Computed values

Formula, Symmetry, Method, ion-clamped dielectric constant from the HSE06 hybrid functional
Ba3Fe2WO9, P63mc, "HSE06, on the structure from r²SCAN+U", 4.70